DFT results

HSE06 + SOC gives a gallium antimonide/Ga$_{0.875}$Al$_{0.125}$Sb heterostructure grown on InAs(001) a conduction band lineup (Ga0.875Al0.125Sb measured from GaSb) of 0.0667 eV, a valence band lineup (GaSb measured from Ga0.875Al0.125Sb) of 0.0562 eV, a computed band gap of GaSb of 0.610 eV and a computed band gap of Ga0.875Al0.125Sb of 0.733 eV. HSE06 + SOC gives GaAs0.6875P0.3125/GaAs on GaAs(001) a conduction band lineup (GaAs measured from GaAs$_{0.6875}$P$_{0.3125}$) of -0.163 eV, a valence band lineup (GaAs$_{0.6875}$P$_{0.3125}$ measured from GaAs) of -0.0823 eV, a computed band gap of GaAs$_{0.6875}$P$_{0.3125}$ of 1.55 eV and a computed band gap of GaAs of 1.30 eV. HSE06 + SOC gives CdS0.1875Se0.625Te0.1875/Cd0.125Mg0.875Se on Hg0.5625Mg0.4375Se(110) a conduction band lineup (Cd$_{0.125}$Mg$_{0.875}$Se measured from CdS$_{0.1875}$Se$_{0.625}$Te$_{0.1875}$) of 0.839 eV, a valence band lineup (CdS$_{0.1875}$Se$_{0.625}$Te$_{0.1875}$ measured from Cd$_{0.125}$Mg$_{0.875}$Se) of 0.857 eV, a computed band gap of CdS$_{0.1875}$Se$_{0.625}$Te$_{0.1875}$ of 1.28 eV and a computed band gap of Cd$_{0.125}$Mg$_{0.875}$Se of 2.97 eV. HSE06 + SOC predicts that an In$_{0.1875}$Al$_{0.375}$Ga$_{0.4375}$N/gallium nitride heterostructure grown on GaN(10$\bar{1}$0) has a conduction band lineup (GaN measured from In$_{0.1875}$Al$_{0.375}$Ga$_{0.4375}$N) of 0.103 eV, a computed band gap of In$_{0.1875}$Al$_{0.375}$Ga$_{0.4375}$N of 3.22 eV and a computed band gap of GaN of 3.22 eV.